the gas-phase reaction Ir(EtCp)(chd) + NH3 → Ir(NH2)(chd) + EtCpH, chd: 1,3-cyclohexadiene by transition-state theory on PBE0-D3(BJ) (remark: not checked against measurements; the saddle lies below the separated products; the barrier from the reactants' complex may be much higher) → log10(k$_{obs}$/s⁻¹) under pseudo-first-order conditions, 100 Pa co-reactant, 200 °C -14.7, log10(k$_{obs}$/s⁻¹) under pseudo-first-order conditions, 100 Pa co-reactant, 300 °C -11.7, log10(k$_{obs}$/s⁻¹) under pseudo-first-order conditions, 100 Pa co-reactant, 400 °C -9.7
R3m-phase InGaZnO$_4$ doped on the O site at Se/(Se + O) = 6.25 at.% (3.1×10²¹ Se atoms/cm³), crystal with Ga and Zn in separate layers, periodic array of neutral dopants, site beside 1 Ga and 3 Zn, at the undoped r2SCAN lattice, a competing form, moved to the site beside 1 Zn and 3 In, site symmetry 3m by DFT (r2SCAN) (remark: not checked against measurements) → E$_{rel}$ vs. the preferred configuration of 3m site symmetry 0.08 eV, average bond length around Se 2.417 Å, shortest distance from Se to an atom in its first coordination shell 2.204 Å, longest first-neighbour distance around the selenium atom 2.488 Å, Se off-centering distance 0.28 Å
an isolated pair of neutral Tc and Te atoms, lowest electronic state found, relative to the separate atoms by scalar-relativistic LDA (remark: not checked against measurements) → pair interaction energy at an interatomic distance of 0.35 Å 8595.8 eV, pair interaction energy at an interatomic distance of 0.4 Å 5910.5 eV, pair interaction energy at an interatomic distance of 0.45 Å 4253.7 eV, pair interaction energy at an interatomic distance of 0.5 Å 3163.4 eV, pair interaction energy at an interatomic distance of 0.6 Å 1810.1 eV, pair interaction energy at an interatomic distance of 0.7 Å 1040.4 eV
F* on Al-terminated RuAl(100) with I preadsorbed at a coverage of 4.7 nm⁻², 1.07 nm² cell by optB88-vdW//rev-vdW-DF2 (remark: the same calculation in rev-vdW-DF2 missed its lab check on clean surfaces) → binding energy to the surface (negative if bound) -5.57 eV, weakening of adsorption relative to the clean surface (positive if weaker) 0.40 eV
α-cristobalite SiO2(101) with 4.9 single silanols per nm², reaction O-Zr(NEtMe)3* + NH3 → O-Zr(NH2)(NEtMe)2* + HNEtMe (co-reactant's ligand exchange; following O-H* + Zr(NEtMe)4 → O-Zr(NEtMe)3* + HNEtMe; the grafted Zr is bonded to one O and one OH of the surface), 1.63 nm² cell by transition-state theory on rev-vdW-DF2//r²SCAN+rVV10 (remark: r2SCAN+rVV10 missed its lab check on barriers; a lower path may exist; the products lie above the transition state) → log10(rate/s⁻¹) per free site from the gas at 1 Torr, 100 °C 3.7, log10(rate/s⁻¹) per free site from the gas at 1 Torr, 200 °C 3.3, log10(rate/s⁻¹) per free site from the gas at 1 Torr, 300 °C 3.0, log10(rate/s⁻¹) per free site from the gas at 1 Torr, 400 °C 2.9, log10 k$_{ads}$→TS (k in s⁻¹) at 100 °C 4.6, log10 k$_{ads}$→TS (k in s⁻¹) at 200 °C 6.2
pristine (-111) facet of m-ZrO$_2$, surface Zr atom (bonded to 6 O and H, and to C of the adsorbate; 1.5 Å below the adsorbate-free surface's top heavy atom) beside intact adsorbed Hf(NEtMe)4, coverage 0.75 per nm² by r²SCAN ΔSCF on r²SCAN+rVV10 geometries (remark: its lab check passed, but had no case like this; its calibration, in a metal, may not carry over; less sure, as electrons probably drifted into a level that the hole pulls down; less sure for a transition metal in a compound) → BE(Zr 3d5/2) relative to E$_{vac}$ of the surface prior to adsorption (single-line experimental calibration) 186.63 eV
amorphous SiOCN with 11 at.% H (Si$_{40}$O$_{40}$N$_{18}$C$_{10}$H$_{14}$ model), reaction Si-C + NH3 → Si-NH2 + H-C of one molecule with one Si-C bond, at one 1.98 Å bond picked for a low transition state and for a low product, with the attacked Si bonded to 2 O, 1 N and 1 C, and the leaving C to 2 H and 2 Si at angles of 97°, 109° and 140° to the bond by transition-state theory on r²SCAN+rVV10 (remark: not checked against measurements; the glass is a bond-switching model; other bonds change too; includes the molecule's move from another atom, where it may react more easily; rough, as the saddle's unstable mode wasn't resolved; no tunnelling or back reaction) → log10 of the frequency factor in s⁻¹ at 25 °C, zero-point term included 13.7, intrinsic rate constant at 400 °C with the molecule in place at the bond (log10 of the value in s⁻¹) 8.8, log10 of the frequency factor in s⁻¹ at 400 °C, zero-point term included 13.3, intrinsic rate constant at 900 °C with the molecule in place at the bond (log10 of the value in s⁻¹) 10.6, log10 of the frequency factor in s⁻¹ at 900 °C, zero-point term included 13.2
the aqueous cleavage of the Ge-Ge bond of Ge(GeH3)(OH)2-GeH3 (a cluster model of germanium) by H2F3⁻, 3 further explicit waters, etchant at 1 mol/L, associative path by ωB97M-V/C-PCM//B3LYP-D4 (remark: this method missed its lab check) → Gibbs free energy change from the separated reactants to the product complex at 25 °C 5.3 kJ/mol
amorphous oxide of In and Zn in the atomic ratio 1:3, Zn atom (bonded to 4 O; 2.65 Å from the defect) at interstitial H (charge -1; as H on metal; nearest metals Zn at 1.7 Å, Zn at 1.7 Å, Zn at 2.6 Å, Zn at 2.6 Å and Zn at 2.7 Å) by DFT (r2SCAN) (remark: such values missed their lab check; a learned potential made the glass; usually not the lowest form at this charge) → ⁶⁷Zn quadrupolar coupling constant C_Q 27.7 MHz, quadrupolar asymmetry parameter η$_Q$ 0.30
monoclinic (P21/c) Hf0.5Zr0.5O2 with La on 6.25% of the cation sites and compensating vacancies on 1.56% of the O sites, clamped to the polar phase's (001) plane at -3% biaxial strain, in its own lowest orientation, one quasi-random Hf15Zr15La2O63 cell by DFT-PBEsol (remark: not checked against measurements) → minimum pseudocubic lattice parameter 4.908 Å, second-longest pseudocubic lattice parameter 5.113 Å, maximum pseudocubic lattice parameter 5.409 Å
gas-phase dissociative ionization e⁻ + SnCl4(OMe2) → SnCl3(OMe2) + Cl⁺ + 2 e⁻ by PBE0-D3(BJ)//ωB97X-D3(BJ) (remark: not checked against measurements) → thermodynamic threshold (T = 0 K) 16.33 eV
Pt2Ga3 (P-3m1), r2SCAN structure by LAK → v$_F$ (Fermi-surface average) 10.7 ×10⁵ m/s